Relaxed structures from a DFT study of these cases:
- cleavage on the (111) plane of Cu3Pt (Pm-3m); L12 structure
- the (111) surface of Cu3Pt (Pm-3m); L12 structure, cut between atomic planes 2.13 Å apart, with Cu and Pt outermost on both sides

They can include metastable forms, forms that only their symmetry keeps from distorting, and reference structures, such as a clean host or a free molecule. Many lattices were held, and may come from another functional. Learned potentials proposed many of the starting structures, and made any amorphous part.

A slab (24 Cu and 8 Pt atoms), relaxed in r2SCAN with the first 8 atoms held:
32
Lattice="5.2067 0 0 2.6033 4.5091 0 0 0 27.4" pbc="T T F"
Pt 2.603 1.502 12.627
Cu 5.206 1.502 12.627
Cu 3.905 3.757 12.627
Cu 6.508 3.757 12.627
Cu 1.301 0.751 14.753
Cu 3.905 0.751 14.753
Cu 2.603 3.005 14.753
Pt 5.206 3.005 14.753
Pt 2.612 1.503 6.278
Cu 5.214 1.477 6.27
Cu 3.889 3.771 6.27
Cu 6.537 3.769 6.27
Cu 1.305 0.751 8.375
Cu 3.912 0.75 8.375
Cu 2.609 3.007 8.375
Pt 5.213 3.006 8.379
Cu 1.303 2.255 10.5
Cu 3.909 2.255 10.5
Pt 2.607 4.508 10.49
Cu 5.21 4.508 10.5
Cu 2.6 0 16.88
Cu 3.9 2.253 16.879
Cu 6.506 2.253 16.879
Pt 7.806 4.509 16.889
Pt 2.596 1.501 19.001
Cu 5.2 1.501 19.004
Cu 3.897 3.757 19.004
Cu 6.504 3.757 19.004
Cu 1.272 0.738 21.109
Cu 3.92 0.737 21.109
Cu 2.595 3.031 21.109
Pt 5.197 3.005 21.101
